First-principles data

When a surface Hf atom (bonded to 5 O, and to O of the adsorbate; 1.7 Å below the adsorbate-free surface's top heavy atom) beside intact adsorbed MeOH on bare a-HfO$_2$ (coverage 0.84 per nm²) is calculated with r2SCAN on r2SCAN+rVV10 geometries (remark: one small patch, and a learned potential made the glass; at best metastable, as a reacted form is lower), the Bader effective charge of hafnium in the ground state is 2.65 e and the Bader charge on Hf in the core-hole state, including the charge of the hole is 2.77 e.